Q: What does PBE give for orthorhombic RuPt2 (No. 71)?
A: The density of states within about 0.4 eV of the Fermi energy is 1.438 states/eV per atom.

Task: estimate the rev-vdW-DF2 result for neutral hafnium on the titanium site in trigonal HfTiSe2Te2 (No. 156) (24 atoms/cell).
Answer: density of states within about 0.4 eV of the Fermi energy 0.279 states/eV per atom